Calculated properties

Q: What does DFT (PBEsol) give for amorphous Al2Ti (a-Al2Ti) (melt-quenched) (remark: a learned potential made the glass)?
A: The d_min(Ti–Ti) is 2.38 Å, the minimum Ti–Al pair distance r_min is 2.53 Å and the d_min(Al–Al) is 2.47 Å.

Q: What does DFT (PBEsol) give for randomly located silicon vacancy defects (V_Si) in orthorhombic TiSi2 [Cmcm, #63] (3.0 per 100 lattice sites, or 5% of the Si sites)?
A: The minimum Ti–Ti nearest-neighbor distance is 3.14 Å, the smallest separation between any titanium atom and its nearest silicon neighbour is 2.49 Å and the minimum Si–Si nearest-neighbor distance is 2.33 Å.

Q: What does DFT (PBEsol) give for randomly placed Ti vacancies in TiN [Fm-3m] (12.0 per 100 lattice sites, or 24% of the Ti sites)?
A: The minimum Ti–Ti nearest-neighbor distance is 2.73 Å, the smallest separation between any titanium atom and its nearest nitrogen neighbour is 1.76 Å and the minimum N–N nearest-neighbor distance is 2.65 Å.

Q: What does DFT (PBEsol) give for anti-site disordering in tetragonal TiAl3 [I4/mmm, #139] (D022 structure, long-range order parameter 0.89, where 1 is ordered and 0 random)?
A: The minimum Ti–Ti nearest-neighbor distance is 2.72 Å, the smallest separation between any titanium atom and its nearest aluminum neighbour is 2.66 Å and the minimum Al–Al nearest-neighbor distance is 2.67 Å.

Task: estimate the DFT (PBEsol) result for randomly placed Ti vacancies in TiC [Fm-3m] (5.8 per 100 lattice sites, or 12% of the Ti sites) (remark: many defects may have changed form on relaxing; some light atoms bonded to each other).
Answer: minimum Ti–Ti nearest-neighbor distance 2.90 Å, smallest separation between any titanium atom and its nearest carbon neighbour 1.97 Å and minimum C–C nearest-neighbor distance 1.29 Å